Computed values

Calculations on tetragonal SnHfTe2 in P4mm, No. 99 with BEEF-vdW (remark: doubtful: the cell and its end members may not have kept one structure) yield an energy of mixing from HfTe and SnTe in the P4/nmm structure of 236.7 meV/atom.